Computed values

Formula  Space group  Theory  Remark  Alloy formation enthalpy from the P4/mmm parent compounds MnFe₃ and MnCo₃ [meV/atom]
MnFeCo2  P4/mmm  r2SCAN meta-GGA  doubtful: it includes the strain energy of another functional's geometry  -194.4